Task: estimate the HSE06 hybrid DFT result for polar orthorhombic HfO2 (Pca21) (-1.5% [001] uniaxial strain).
Answer: a-axis lattice constant 5.260 angstrom, cell length b 5.053 angstrom, cell length c 4.986 angstrom, theoretical density 10.55 g/cm³, avg. NN distance rNN 2.060 angstrom and minimum first-shell coordination distance d_min of O 2.034 angstrom
As measured, unstrained HfO2 (tetragonal, P42/nmc) has a density of 10010 kg/m³.